F6O4PbZr3 in #225; hybrid DFT (HSE06); calculated band gap: 4.10 eV
HfIn3Se8Y3 in #166; r2SCAN+rVV10; bulk modulus: 37 GPa
Y6Pd5Cu in Cmmm; DFT (r2SCAN); unscreened plasma energy of free electrons: 5.52 eV; least unscreened plasma energy over polarisations: 5.39 eV; lowest plasmon: 11.22 eV; plasmonic quality −ε1/ε2 at 633 nm: 0.62; sunlight absorbed by an opaque piece: 39 %; daylight through a 10 nm film: 50 %
magnesium sulphite in #14; DFT (r2SCAN); mean Bader charge (Mg): 1.79 e; mean Bader charge (S): 2.62 e; mean Bader charge (O): -1.47 e